formula	space group	theory	result
C9H13Cl2N3O4PtS	P-1	r2SCAN+rVV10	conduction-band density-of-states effective mass 9.2 m_0; effective density of states in the conduction band at 300 K 6.9e+20 per cm³; energy difference between the first and second conduction bands 0.07 eV; valence-band hole effective mass 15 m_0; mh* (DOS) 8.8 m_0; Nv at 300 K 6.5e+20 per cm³
Ca1 Cl6 Rb1 Rh1	P312	r2SCAN+rVV10	conduction-band density-of-states effective mass 12 m_0; effective density of states in the conduction band at 300 K 1.1e+21 per cm³; energy difference between the first and second conduction bands 0.02 eV; valence-band hole effective mass 12 m_0; mh* (DOS) 19 m_0; Nv at 300 K 2e+21 per cm³
BaZn2Si2O7	Cmcm	r2SCAN	conduction-band density-of-states effective mass 0.42 m_0; effective density of states in the conduction band at 300 K 6.9e+18 per cm³; energy difference between the first and second conduction bands 2.06 eV; valence-band hole effective mass 3.0 m_0; mh* (DOS) 3.5 m_0; Nv at 300 K 1.6e+20 per cm³
K2B4O7	P-1	r2SCAN	conduction-band density-of-states effective mass 0.63 m_0; effective density of states in the conduction band at 300 K 1.3e+19 per cm³; energy difference between the first and second conduction bands 0.85 eV; valence-band hole effective mass 13 m_0; mh* (DOS) 14 m_0; Nv at 300 K 1.4e+21 per cm³
Ge1 K1 Rb1 S2 Se1	C2/m	r2SCAN+rVV10	conduction-band density-of-states effective mass 1.0 m_0; effective density of states in the conduction band at 300 K 2.6e+19 per cm³; energy difference between the first and second conduction bands 0.80 eV; valence-band hole effective mass 2.0 m_0; mh* (DOS) 2.1 m_0; Nv at 300 K 7.7e+19 per cm³
RbNaPu2Cl8	P2/m	r2SCAN+rVV10	conduction-band density-of-states effective mass 18 m_0; effective density of states in the conduction band at 300 K 1.9e+21 per cm³; energy offset of the next same-spin conduction band 0.20 eV; mh* (DOS) 32 m_0; Nv at 300 K 4.6e+21 per cm³; energy offset ΔE to the next same-spin valence band 0.09 eV
C8H8N2S2	P2_1/c	r2SCAN+rVV10	conduction-band density-of-states effective mass 6.1 m_0; effective density of states in the conduction band at 300 K 3.8e+20 per cm³; energy difference between the first and second conduction bands 0.00 eV; valence-band hole effective mass 4.9 m_0; mh* (DOS) 5.6 m_0; Nv at 300 K 3.3e+20 per cm³
La2NiGeO6	P21/c	r2SCAN+U	conduction-band density-of-states effective mass 2.9 m_0; effective density of states in the conduction band at 300 K 1.2e+20 per cm³; energy offset of the next same-spin conduction band 0.14 eV; valence-band hole effective mass 1.4 m_0; mh* (DOS) 2.6 m_0; Nv at 300 K 1e+20 per cm³